DFT results

DFT (r2SCAN) predicts that Cu (space group Fm-3m, no. 225) ((100) equi-biaxial tensile straining with free Poisson relaxation perpendicular to the plane) has a length of the most stretched Cu–Cu bond at 8% biaxial strain of 2.729 Å.